Calculated properties

hybrid DFT (HSE06) gives a Si dangling bond (backed by two Si and one O) near the interface of SiO2 on Si(001) under 1.5% biaxial compression (0.8 Å into the Si from interface 2) (remark: one site in one model; one charge is only metastable; this method failed its lab check) a 0/-1 trap level above the silicon valence band edge of 1.16 eV, a thermodynamic transition level (0/-1), energy below the conduction band minimum of Si of -0.21 eV, an ε(0/-1) − E_VBM, a-SiO2 of 5.33 eV and an energy from the 0/-1 transition level up to the amorphous SiO2 CBM of 2.14 eV.